wurtzite magnesium telluride, -1.5% biaxial strain parallel to (0001) by GW (G0W0 from PBE) => calculated minimum direct band gap 3.717 eV; vs lab value: unstrained MgTe (β, wurtzite, P63mc): band gap 3.49 eV (direct)
Li3N (space group P6/mmm), -0.5% uniaxial strain along [0001] by GW (G0W0 from PBEsol) => calculated minimum direct band gap 2.106 eV
ordered Al₀.₇₅In₀.₂₅P (space group P4̄3m, no. 215), ε_biax = +1% in the (001) plane, all other strains zero by B3LYP => calculated minimum direct band gap 3.110 eV
zinc-blende ZnTe by DFT-PBE => calculated minimum direct band gap 1.102 eV; vs lab value: band gap 2.26 eV (298 K)